DFT results

* Sb₂STe₂ (space group R3m): PBE+D3(BJ) minimum optical phonon frequency ω_min at the Γ point (imaginary modes negative) 51.76 cm⁻¹
* In5PAs4 (space group R3m), (11-20) surface, 8.6 Å film: DFT-PBEsol ionization energy 4.98 eV
* (101̄0)-oriented VCrSe₂ surface (space group P3̄m1), 6.3 Å thick layer: DFT-PBEsol (remark: not the ground state) average distance from each atom to its closest neighbor 2.452 angstrom, z_max − z_min of the slab's atomic positions 5.116 angstrom, minimum interatomic distance 2.386 angstrom
* PdNi₃Ge₂Si₂ (space group Pm): PET-OMat-S (machine-learned potential) cell volume per atom 13.6 Å^3/atom
* Li3As (space group P6/mmm), (11-20) surface, 11.3 Å film: DFT-PBEsol (remark: doubtful: it includes the strain energy of another functional's geometry) surface formation energy 0.56 J/m²
* Cr₂Al, (110)-oriented film, roughly 8 Å in thickness, outermost Al sites occupied by Si: DFT (LDA) N(E) within ~0.2 eV of E_F 0.858 states/eV per atom
* TiNbAlC (space group P-3m1), neutral Al interstitial, 32-atom cell: DFT (LDA) N(E) within ~0.4 eV of E_F 0.373 states/eV per atom
* InN (indium mononitride) (space group F4̄3m), neutral vacancy on the In sublattice, 32-atom supercell: PBE+D3(BJ) total spin moment per cell 3.067 μB, largest on-site spin moment 0.644 μB